At the HSE06 on r²SCAN geometries level, a Zn atom (neighbours O at 1.99, 2.01, 2.01 and 2.05 Å; nearest metal Ga at 2.87 Å; 1.87 Å from the defect) at an O vacancy (charge +1; the missing O was bonded to 1 In, 1 Ga and 1 Zn; nearest metals Ga at 1.7 Å, Zn at 1.9 Å, In at 2.3 Å, Ga at 2.8 Å and Ga at 3.3 Å) in a-InGaZnO₄ at a low density of 5.53 g/cm³ (remark: a learned potential made the glass; this form is never the stable one in HSE06) shows an integrated s spin density within the atom's PAW sphere of 0.012 electrons, a l = 1 projected spin population in the atom's PAW augmentation sphere of 0.023 electrons and a spin-up minus spin-down d occupation in the atom's PAW sphere of 0.020 electrons.